AcMgAgP2 (P3m1) by the study of doping limits (r²SCAN, against HSE06's band edges) → CBM energy minus n-type Fermi-level pinning energy 0.24 eV, E_F − E_V at the p-type doping limit 0.40 eV
Ti3MgLa2Sr2O12 (P1, no. 1) by the study of doping limits (r²SCAN, against HSE06's band edges) → CBM energy minus n-type Fermi-level pinning energy 0.54 eV, E_F − E_V at the p-type doping limit 1.99 eV